DFT results

Formula	Theory	Remark	Result
junction between β-Al$_{0.5}$In$_{0.25}$Ga$_{1.25}$O$_3$ and β-Al$_{1.5}$In$_{0.25}$Ga$_{0.25}$O$_3$ on β-Al$_{0.75}$Ga$_{1.25}$O$_3$(−201)	a dielectric-dependent hybrid with spin–orbit coupling	this method failed a lab check: barrier for holes	valence band offset of β-Al$_{0.5}$In$_{0.25}$Ga$_{1.25}$O$_3$ with respect to β-Al$_{1.5}$In$_{0.25}$Ga$_{0.25}$O$_3$ 0.352 eV
junction between β-Al$_{0.5}$In$_{0.5}$GaO$_3$ and β-AlIn$_{0.5}$Ga$_{0.5}$O$_3$ on β-Ga$_2$O$_3$(001)	a dielectric-dependent hybrid with spin–orbit coupling	this method failed a lab check: barrier for holes	valence band offset of β-Al$_{0.5}$In$_{0.5}$GaO$_3$ with respect to β-AlIn$_{0.5}$Ga$_{0.5}$O$_3$ 0.156 eV